When the (11-20) In3As2Sb surface (space group #156) (8.8 Å film) is calculated with GGA-PBEsol, the CBM depth below vacuum is 4.0 eV.
When the (11-20) ordered Mg0.5Zn0.5Se surface (space group #160) (10.2 Å film) is calculated with PBEsol+D3(BJ), the CBM depth below vacuum is 3.8 eV.